DFT results

formula; functional; surface energy γ [J m-2]
(0001)-oriented R-phase FeBiO3 surface; r2SCAN+U; 1.06